DFT results

Task: estimate the r²SCAN on r²SCAN+rVV10 geometries result for a V atom (in C6H13O3V; bonded to 3 O, and to 2 O of the surface) of the adsorbed product of the step O-VO(OiPr)2* + H → O-VO(OiPr)(OCMe2)* + H2 (earlier: VO(OiPr)3 binds at O-H and loses OiPr as iPrOH) on (101)-oriented α-cristobalite SiO2 with a single-silanol surface concentration of 4.9 × 10¹⁴ cm⁻² (adsorbate coverage of 0.61 per nm²) (remark: the product may have lower forms).
Answer: ground-state Bader charge of V 2.05 e, final-state Bader charge of V, including the core-hole charge 1.89 e, site-resolved V spin moment in the electronic ground state 0.99 Bohr magnetons, spin magnetic moment localised on the vanadium site with the core-level vacancy present 1.15 Bohr magnetons and change in adsorbate Bader electron population from the ground state to the core-hole state (overestimates electron transfer) 0.31